First-principles data

Calculations on BaMoCoP2 in I-4m2 with DFT (r2SCAN) yield a formation energy from the elements of -0.8 eV per atom.
With DFT (r2SCAN), we obtain for AlPd5Sc in P4/mmm, #123 a ħω_p (intraband, unscreened) of 4.34 eV, an energy of the lowest plasmon mode of 9.17 eV, a solar absorptivity of the opaque material of 46 %, a VLT (10 nm film) of 15 %, a width of the photon-energy range with hyperbolic dispersion of 0.00 eV and an average interband ε₂ between 800 and 2500 nm of 22.